{"formula": "Mo2Ti2WC5", "sg": "R3m", "case": "-2.4% (0001) biaxial strain", "xc": "r2SCAN", "cell volume per atom [Å³/atom]": 10.0}